formula; space group; theory; result
ScMg15; P-6m2; r²SCAN; "average QTAIM atomic volume of Sc 18.9 Å³; average QTAIM atomic volume of Mg 20.3 Å³"
Ba3Pb2ThO9; P-3m1; r²SCAN; "average QTAIM atomic volume of Ba 24.8 Å³; average QTAIM atomic volume of Pb 13.2 Å³; average QTAIM atomic volume of Th 17.0 Å³; average QTAIM atomic volume of O 15.0 Å³"
RbU(SO4)2; P6_3/mmc; r2SCAN+U; "average QTAIM atomic volume of Rb 25.5 Å³; average QTAIM atomic volume of U 19.0 Å³; average QTAIM atomic volume of S 3.4 Å³; average QTAIM atomic volume of O 15.1 Å³"
C2H8N8O6; P-1; r2SCAN+rVV10; "average QTAIM atomic volume of C 6.7 Å³; average QTAIM atomic volume of H 2.1 Å³; average QTAIM atomic volume of O 15.0 Å³; average QTAIM atomic volume of N 10.6 Å³"
Ca2Ru12P7; P-6; r²SCAN; "average QTAIM atomic volume of Ca 11.9 Å³; average QTAIM atomic volume of Ru 15.0 Å³; average QTAIM atomic volume of P 13.6 Å³"
Ti6Ni5Pt; P-1; r²SCAN; "average QTAIM atomic volume of Ti 10.2 Å³; average QTAIM atomic volume of Ni 16.3 Å³; average QTAIM atomic volume of Pt 22.8 Å³"
FeBr2; C2/m; r2SCAN+U+rVV10; "average QTAIM atomic volume of Fe 11.7 Å³; average QTAIM atomic volume of Br 32.4 Å³"
C8H6BrN; P-1; r2SCAN+rVV10; "average QTAIM atomic volume of C 10.0 Å³; average QTAIM atomic volume of H 6.8 Å³; average QTAIM atomic volume of N 20.9 Å³; average QTAIM atomic volume of Br 36.8 Å³"
NiAu2Zn5; I4/mmm; r²SCAN; "average QTAIM atomic volume of Ni 13.3 Å³; average QTAIM atomic volume of Au 19.4 Å³; average QTAIM atomic volume of Zn 12.2 Å³"
Rb2LaAtO6; R-3m; r²SCAN; "average QTAIM atomic volume of Rb 26.8 Å³; average QTAIM atomic volume of La 19.6 Å³; average QTAIM atomic volume of At 11.3 Å³; average QTAIM atomic volume of O 17.5 Å³"
LaIrIn4Ga; P4/mmm; r²SCAN; "average QTAIM atomic volume of La 22.6 Å³; average QTAIM atomic volume of Ir 24.9 Å³; average QTAIM atomic volume of In 23.0 Å³; average QTAIM atomic volume of Ga 24.6 Å³"
ε-ZrH2; I4/mmm; r²SCAN; "average QTAIM atomic volume of Zr 14.3 Å³; average QTAIM atomic volume of H 6.6 Å³"
La2NiGaO6; P2_1/c; r2SCAN+U; "average QTAIM atomic volume of La 17.2 Å³; average QTAIM atomic volume of Ni 7.4 Å³; average QTAIM atomic volume of Ga 6.7 Å³; average QTAIM atomic volume of O 11.4 Å³"
Ho3Au3Sb4; I-43d; r²SCAN; "average QTAIM atomic volume of Ho 16.9 Å³; average QTAIM atomic volume of Au 24.8 Å³; average QTAIM atomic volume of Sb 28.5 Å³"
Sr3CaAu2; C2/m; r²SCAN; "average QTAIM atomic volume of Sr 34.6 Å³; average QTAIM atomic volume of Ca 25.9 Å³; average QTAIM atomic volume of Au 47.5 Å³"
Co3Si; I4/mcm; r²SCAN; "average QTAIM atomic volume of Co 10.6 Å³; average QTAIM atomic volume of Si 10.6 Å³"
SrCrThN4; P2_1/m; r²SCAN; "average QTAIM atomic volume of Sr 18.4 Å³; average QTAIM atomic volume of Cr 7.4 Å³; average QTAIM atomic volume of Th 18.4 Å³; average QTAIM atomic volume of N 16.6 Å³"
Hf2Ru3Sb2; R3m; r²SCAN; "average QTAIM atomic volume of Hf 13.6 Å³; average QTAIM atomic volume of Ru 18.9 Å³; average QTAIM atomic volume of Sb 21.4 Å³"
Ag2MgGaTe4; I-4; r2SCAN+rVV10; "average QTAIM atomic volume of Ag 24.9 Å³; average QTAIM atomic volume of Mg 7.7 Å³; average QTAIM atomic volume of Ga 18.1 Å³; average QTAIM atomic volume of Te 43.3 Å³"
Ca4In3Ge; Pmm2; r²SCAN; "average QTAIM atomic volume of Ca 16.4 Å³; average QTAIM atomic volume of In 42.9 Å³; average QTAIM atomic volume of Ge 40.2 Å³"
Pd3Zn3Al; R-3m; r²SCAN; "average QTAIM atomic volume of Pd 19.7 Å³; average QTAIM atomic volume of Zn 13.2 Å³; average QTAIM atomic volume of Al 8.8 Å³"
CaCuSn; P-6m2; r²SCAN; "average QTAIM atomic volume of Ca 14.2 Å³; average QTAIM atomic volume of Cu 21.5 Å³; average QTAIM atomic volume of Sn 32.3 Å³"
La2TiAu3Al4; P-4m2; r²SCAN; "average QTAIM atomic volume of La 22.7 Å³; average QTAIM atomic volume of Ti 14.7 Å³; average QTAIM atomic volume of Au 33.8 Å³; average QTAIM atomic volume of Al 12.3 Å³"
C9H13N5O5; P2_1; r2SCAN+rVV10; "average QTAIM atomic volume of C 6.9 Å³; average QTAIM atomic volume of H 4.6 Å³; average QTAIM atomic volume of O 16.4 Å³; average QTAIM atomic volume of N 13.6 Å³"